First-principles data

bare (100) face of TiN, tricarbonyl(cycloheptatriene)molybdenum adsorbed on a full inhibitor layer of pyridine (bound by pyridine → C5H4N* + ½ H2; 4.5 per nm²), surface cell area 1.78 nm²
functional: transition-state theory on optB88-vdW//r2SCAN+rVV10
remark: not checked against measurements; its electronic state is in doubt; with estimated vibrations
log10 of the rate constant for non-dissociative desorption in s⁻¹ at 150 °C: 10.5
log10 of the rate constant for non-dissociative desorption in s⁻¹ at 250 °C: 12.0
log10 of the rate constant for non-dissociative desorption in s⁻¹ at 350 °C: 12.9

methyl-terminated amorphous SiO₂ with residual OH (2.8 Si-CH₃ and 1.4 OH per nm²), a model of SiOCH, tricarbonyl(trimethylenemethane)ruthenium adsorbed on a full inhibitor layer of 1,3-diisopropylimidazol-2-ylidene (bound by IiPr + H* → C9H17N2*; 0.7 per nm²), surface cell area 1.45 nm²
functional: transition-state theory on r2SCAN+rVV10
remark: not checked against measurements; one patch of a glass that a learned potential made; the slab may have a lower form; with estimated vibrations
log10 of the rate constant for non-dissociative desorption in s⁻¹ at 150 °C: 12.3